formula	space group	theory	lowest q = 0 optical phonon frequency ν_opt (minus sign if imaginary) [cm^-1]
Co6Zn3Si2Ge	Cmmm	DFT (PBEsol)	132.0